Calculated properties

DFT-r2SCAN gives CaInTaO₅ (C2/c, No. 15) a distance between the nearest tantalum and oxygen atoms of 1.97 Å, a distance between the nearest indium and oxygen atoms of 2.04 Å and a distance between the nearest calcium and oxygen atoms of 2.29 Å. DFT-r2SCAN predicts that Co2VSe4 (C2/m) has a distance between the nearest cobalt and selenium atoms of 2.38 Å and a distance between the nearest vanadium and selenium atoms of 2.54 Å. DFT-r2SCAN gives YbBiO₄ (P2/c, No. 13) a distance between the nearest bismuth and oxygen atoms of 2.04 Å and a distance between the nearest ytterbium and oxygen atoms of 2.29 Å. DFT-r2SCAN predicts that Sc₄FeRu (P4/mmm, No. 123) has a distance between the nearest scandium and iron atoms of 2.72 Å and a distance between the nearest scandium and ruthenium atoms of 2.74 Å.